DFT results

* Ba2ZnSbP [P21/m]: r²SCAN+rVV10 stiffness matrix element C46 -2.4 GPa